First-principles data

At the DFT-r2SCAN level, the $\mathrm{P_{Si}}$–$\mathrm{O_{i}}$ complex in quartz (SiO$_2$) (P3$_2$21) (charge-state-specific ground-state geometry) (remark: not checked against measurements) shows a transition level above valence band (0/-1) of 2.47 eV, a pressure coefficient of the transition level's height above the valence band (0/-1) of 79 meV/GPa and a pressure coefficient of the transition level's depth below the conduction band (0/-1) of 14 meV/GPa. At the r2SCAN with HSE06 band edges + a hydrogenic model with r2SCAN's band mass level, interstitial K in GeSi3 (P-4m2) (an ordered alloy) (remark: a lower state may be missing; this method missed its lab check) shows a transition level above valence band (+1/0) of 0.90 eV and a transition level below conduction band (+1/0) of 0.03 eV. At the DD-r2SCAN level, $\mathrm{Tc_{Zr}}$ in monoclinic ZrO$_2$ (charge-state-specific ground-state geometry) (remark: not checked against measurements) shows a transition level above valence band (+1/0) of 2.20 eV, a pressure coefficient of the transition level's height above the valence band (+1/0) of 38 meV/GPa and a pressure coefficient of the transition level's depth below the conduction band (+1/0) of -36 meV/GPa. At the DFT-HSE06 level, $\mathrm{Si_{O}}$ in C-type Dy$_2$O$_3$ (remark: the host's gap may be too narrow; 4f levels left out) shows a transition level above valence band (+4/+3) of 3.19 eV, a transition level below conduction band (+4/+3) of 2.28 eV, a transition level above valence band (0/-2) of 4.82 eV and a transition level below conduction band (0/-2) of 0.65 eV. According to DFT-HSE06, $\mathrm{P_{N}}$ in h-BN (P6$_3$/mmc) (remark: a charge may not be stable; the host's gap may be too narrow) has a transition level above valence band (-1/-2) of 5.50 eV and a transition level below conduction band (-1/-2) of 0.01 eV. At the DFT-HSE06 level, $\mathrm{Ir_{Hf}}$ in monoclinic HfO$_2$ (N↑ − N↓ equivalent to 1 μB at q = -4 and 0 μB at q = -5, higher-lying local minimum at q = -4) (remark: it has rearranged away from the named sites; one charge is never the lowest (negative U)) shows a transition level above valence band (-4/-5) of 4.50 eV and a transition level below conduction band (-4/-5) of 1.22 eV. According to DFT-r2SCAN, amorphous SiOCN with 11% H and one added Mo atom (average of the lowest-energy sites of the cells) (remark: not checked against measurements; the glass is a bond-switching model; inside a band) has a transition level above valence band (+3/+2) of -0.26 eV. At the DFT-r2SCAN level, a-InGaZnO (In:Ga:Zn = 3:1:2) with one O atom replaced by N (site mean) (remark: a learned potential made the glass; not checked against measurements, and a related check on crystals missed) shows a transition level above valence band (+1/-1) of 0.69 eV. At the DD-r2SCAN level, S on N's site in beta-Si3N4 (P63/m) (on the N site with 3 Si neighbours at a mean 1.73 Å, net spin 1 μB at charge 0 and 0 μB at charge -1) (remark: one charge is never the lowest (negative U)) shows a transition level above valence band (0/-1) of 4.40 eV and a transition level below conduction band (0/-1) of 2.55 eV. At the DFT-r2SCAN level, interstitial Ti in zinc-blende GaAs (F-43m) (in its lowest form at each charge) shows a transition level above valence band (+2/+1) of 0.30 eV, a pressure coefficient of the transition level's height above the valence band (+2/+1) of -17 meV/GPa and a pressure coefficient of the transition level's depth below the conduction band (+2/+1) of 128 meV/GPa. According to dielectric-dependent range-separated hybrid r2SCAN, C_Te defect in a free-standing 2H-MoTe$_2$ monolayer (remark: such values missed their lab check) has a transition level above valence band (0/-1) of 1.31 eV, a transition level below conduction band (0/-1) of 0.60 eV and a transition level relative to the vacuum level (0/-1) of -4.09 eV. At the HISS level, Li on Zn's site in wurtzite ZnO (P63mc) (net spin 1 μB at charge 0 and 0 μB at charge -1) (remark: this level is far from its measurements; this method missed its lab check) shows a transition level above valence band (0/-1) of 0.66 eV and a transition level below conduction band (0/-1) of 2.80 eV. In the lab, ZnO (P63mc) shows a defect level above the valence band of 280 meV (single crystal, for Li, acceptor, Li on Zn site, DLTS) and a defect level above the valence band of 800 meV (for Li, deep acceptor, Li on Zn site). According to r2SCAN with HSE06 band edges, Ge on Hf's site in HfZrO4 (P21) (an ordered alloy) (remark: the host's gap may be too narrow; the carriers probably lie mostly on the host's atoms) has a transition level above valence band (0/-2) of 3.81 eV and a transition level below conduction band (0/-2) of 1.90 eV. At the HSE06 + a hydrogenic model with r2SCAN's band mass level, $\mathrm{B_{O}}$ in cubic SrTiO$_3$ (Pm$\bar{3}$m) (remark: an unsure finite-size correction; the host's gap is unsure) shows a transition level above valence band (+5/+4) of 3.31 eV and a transition level below conduction band (+5/+4) of 0.03 eV. At the rev-vdW-DF2 level, Hf on S's site in free-standing monolayer 1T-HfS2 (remark: such values missed their lab check) shows a transition level above valence band (+2/+1) of 0.41 eV, a transition level below conduction band (+2/+1) of 0.82 eV, a transition level relative to the vacuum level (+2/+1) of -6.11 eV, a transition level above valence band (+1/0) of 0.82 eV, a transition level below conduction band (+1/0) of 0.40 eV and a transition level relative to the vacuum level (+1/0) of -5.70 eV. According to DFT-r2SCAN, the $\mathrm{Va_{Si}}$–$\mathrm{Va_{Si}}$ complex in 4H-SiC (kk configuration on Si sites, total magnetic moment 3 μ_B for q = -1 and 4 μ_B for q = -2) (remark: the same atoms are lower as another defect; the spin is unsure; the pair isn't bound at some charges; this method missed its lab check) has a transition level above valence band (-1/-2) of 1.29 eV and a transition level below conduction band (-1/-2) of 1.32 eV.